[DFT-LDA] half-Heusler TiCoSb (F-43m), -1.2% uniaxial strain along [110]: energy relative to the unstrained cell = 1.534 meV/atom, uniaxial stress, positive in tension = -2.528 GPa
[PET-MAD-S 1.6 (machine-learned potential)] monoclinic GeSi2N4 (P21/m), +1.6% biaxial strain in the (001) plane, other dimensions held: energy relative to the unstrained cell = 9.053 meV/atom, mean in-plane stress, positive in tension = 7.936 GPa
[GFN1-xTB (tight binding)] monoclinic ordered In0.75Al0.25N (Pm), +1.5% biaxial strain in the (100) plane, other dimensions held: energy relative to the unstrained cell = 4.094 meV/atom, mean in-plane stress, positive in tension = 2.634 GPa
[PET-OMat-S (machine-learned potential)] orthorhombic ordered FeS0.25Te0.75 (Pmm2), +2% biaxial strain in the (100) plane: energy relative to the unstrained cell = 1.005 meV/atom, mean in-plane stress, positive in tension = 0.358 GPa